Computed values

Formula & Symmetry & Functional & Largest screened d-shell local moment in the paramagnetic phase [Bohr magnetons] & max. instantaneous d moment [Bohr magnetons] \\
\hline
tetragonal Pd-Ni compound PdNi₇ & P4/mmm, #123 & PBEsol+DMFT & 0.397 & 1.047 \\